[r²SCAN] V3AsN (space group #63), neutral N monovacancy, in the nitrogen-rich limit: defect formation enthalpy ΔH_f = 2.63 eV
[r²SCAN] Na2MgSiO4(010) surface (space group #7): valence band maximum below the vacuum level = 5.10 eV
[HSE] La2MgHfO6 (space group #148): volume per atom = 13.1 A^3/atom
[r²SCAN] Sc4V2O9(01-11) surface (space group #165) (remark: may be polar): surface energy per unit area = 1.56 J/m^2